Task: estimate the r2SCAN + SOC result for Al2SiTe (I-42d).
Answer: valence-band split-off energy 0.35 eV, spin-splitting energy ΔE (VB) 0.00 meV and spin splitting Δ_CB 0.00 meV

Task: estimate the r²SCAN result for MgFeRh2 (P4/mmm).
Answer: average volume per atom 13.9 Å³/atom

Task: estimate the r2SCAN+rVV10 result for Cs2NaBiBr6 (P21/c).
Answer: average volume per atom 36.2 Å³/atom

Q: What does r²SCAN give for Ca2B8O15 (P-1)?
A: The effective DOS N_v (T = 300 K) is 5.7e+20 cm⁻³, the valence-band separation E_v1 − E_v2 within the VBM spin channel is 0.05 eV and the energy distance to the opposite-spin VBM is 0.11 eV.

Q: What does r²SCAN give for Ti4VAu3 (P4/mmm)?
A: The V atomic magnetic moment μ(V) is 1.10 μB.

Task: estimate the r2SCAN+rVV10 result for K2YGaBr6 (R3).
Answer: electric field gradient (EFG) V_zz at yttrium nuclei 0.53 ×10²¹ V/m², EFG asymmetry (Y) 0.00, electric field gradient (EFG) V_zz at gallium nuclei 0.62 ×10²¹ V/m², EFG asymmetry (Ga) 0.00, magnitude of the Ga quadrupole coupling constant 2.54 MHz and Ga NQR frequency ν_NQR (highest line) 1.27 MHz

Task: estimate the r2SCAN+rVV10 result for Y5As4Te (C2/m).
Answer: occupation n_4d per Y atom 2.0, occupation n_4s per As atom 1.5, mean energy of the filled arsenic 4s states measured from the Fermi level -11.05 eV, occupation n_4p per As atom 4.0, mean energy of the filled arsenic 4p states measured from the Fermi level -2.96 eV and occupation n_5s per Te atom 1.6

Q: What does r2SCAN+rVV10 give for RbHg2Se2I (Cmcm)?
A: The occupation n_4p per Rb atom is 6.0, the occupied Rb 4p band centre relative to the VBM is -9.79 eV, the occupation n_5d per Hg atom is 9.9, the occupied Hg 5d band centre relative to the VBM is -6.24 eV, the occupation n_4p per Se atom is 4.9 and the occupation n_5p per I atom is 5.8.